Q: What does PBEsol give for CaSn2S3 in P-3m1?
A: The median ħω of optical transitions is 3.223 eV.

Q: What does PBEsol give for KCN in Cc, No. 9 (at 1 GPa)?
A: The median ħω of optical transitions is 9.848 eV.

Task: estimate the r2SCAN+rVV10 result for PbSe in I-43m, No. 217.
Answer: median ħω of optical transitions 4.589 eV

Task: estimate the SCAN result for YLuLa2O6 in P-3m1.
Answer: median ħω of optical transitions 8.548 eV

Q: What does GW (G0W0 from HSE06) give for Li$_{2}$CdSiS$_{2}$Se$_{2}$ in Fmm2, No. 42?
A: The median ħω of optical transitions is 8.227 eV.

Q: What does EV93 give for Mg$_{2}$AgO$_{6}$I in R3, No. 146?
A: The median ħω of optical transitions is 9.521 eV.

Q: What does HLE16 give for CS$_{2}$ in Cmce, No. 64?
A: The median ħω of optical transitions is 4.297 eV.

Task: estimate the r2SCAN+rVV10 result for HgPbS in P3m1, No. 156.
Answer: median ħω of optical transitions 3.006 eV